Calculated properties

Al5P4Sb [R3m, rhombohedral] by r²SCAN → wavenumber of the lowest-lying optical phonon at the Brillouin zone centre (negative if imaginary) 53.69 cm^-1